Calculated properties

Q: What does MACE-MPA-0 (machine-learned potential) give for IrNi3Si4 in R3?
A: The VRH shear modulus G is 61.83 GPa, the polycrystalline Young's modulus (Hill) is 167.8 GPa, the elastic stiffness constant C11 is 271.6 GPa, the elastic stiffness constant C12 is 151.8 GPa, the elastic stiffness constant C13 is 154.8 GPa and the elastic stiffness constant C33 is 291.7 GPa.